Computed values

- TmY7Ac8O24 (P1, #1): r²SCAN, of the electrons alone, at long wavelengths birefringence Δn 0.035, optical refractive index 2.027
- Zn(OH)2·H2O (P31c, #159): r²SCAN, of the electrons alone, at long wavelengths birefringence Δn 0.037, optical refractive index 1.476
- mercurous tungstate (Hg2WO4) (C2/c, #15): r²SCANh, of the electrons alone, at long wavelengths birefringence Δn 0.463, optical refractive index 2.300
- antimony sulfide (Sb2S3) (R-3m, #166): r²SCAN, of the electrons alone, at long wavelengths birefringence Δn 1.257, optical refractive index 3.978; vs lab value: Sb2S3 (amorphous): refractive index 3.148 (at 633 nm, ellipsometry); Sb2S3 (stibnite, Pnma): size of the birefringence 0.61 (single crystal, at 610 nm, difference of two measured principal indices)
- GaSi4As (P212121): r²SCANh, of the electrons alone, at long wavelengths birefringence Δn 0.059, optical refractive index 3.300
- BiGaO3 (Pmc21, #26): r²SCAN, of the electrons alone, at long wavelengths birefringence Δn 0.194, optical refractive index 2.270
- RbBa2SiO4F (I4/mcm, #140): r²SCAN, of the electrons alone, at long wavelengths birefringence Δn 0.026, optical refractive index 1.738
- CuBe2BS4 (I-42m, #121): r²SCAN, of the electrons alone, at long wavelengths birefringence Δn 0.045, optical refractive index 2.488
- Li2TiMoO6 (R3, #146): r²SCANh, of the electrons alone, at long wavelengths birefringence Δn 0.124, optical refractive index 2.230
- Cu2MgTiO4 (P2/m): r²SCAN+U, of the electrons alone, at long wavelengths birefringence Δn 0.168, optical refractive index 2.420
- Li5Ag3Ti4O12 (C2/m, #12): HSE06, of the electrons alone, at long wavelengths birefringence Δn 0.213, optical refractive index 2.229
- Ga2AlV3O12 (C2/m, #12): r²SCAN+U, of the electrons alone, at long wavelengths birefringence Δn 0.317, optical refractive index 2.222
- LaAlTiSnO6 (R3, #146): r²SCANh, of the electrons alone, at long wavelengths birefringence Δn 0.023, optical refractive index 2.315
- Ba2LaAgTi4O12 (I4/mmm): HSE06, of the electrons alone, at long wavelengths birefringence Δn 0.029, optical refractive index 2.358
- TiGeO4 (Pmmm, #47): r²SCAN, of the electrons alone, at long wavelengths birefringence Δn 0.226, optical refractive index 2.340
- MnSi3P5 (P1, #1): r²SCAN, of the electrons alone, at long wavelengths birefringence Δn 0.515, optical refractive index 4.225
- YRuO4 (P21/c, #14): HSE06, on the structure from r²SCAN, of the electrons alone, at long wavelengths birefringence Δn 0.291, optical refractive index 2.665
- Mg3WN4 (Pmn21): r²SCAN, of the electrons alone, at long wavelengths birefringence Δn 0.078, optical refractive index 2.137
- LiBiS2 (R-3m, #166): r²SCAN, of the electrons alone, at long wavelengths birefringence Δn 0.568, optical refractive index 2.943
- CaMg5Ta2O2N6 (Pm): r²SCAN, of the electrons alone, at long wavelengths birefringence Δn 0.194, optical refractive index 2.593
- AcScO3 (R-3c, #167): r²SCANh, of the electrons alone, at long wavelengths birefringence Δn 0.049, optical refractive index 2.083
- BaHg3Ti4O12 (Im-3, #204): r²SCANh, of the electrons alone, at long wavelengths birefringence Δn 0.000, optical refractive index 2.587
- ordered In0.5Al0.5Sb (Pna21, #33): r²SCAN, of the electrons alone, at long wavelengths birefringence Δn 0.077, optical refractive index 3.393
- Mg2Ti3O8 (P-1): PBE0, of the electrons alone, at long wavelengths birefringence Δn 0.356, optical refractive index 2.046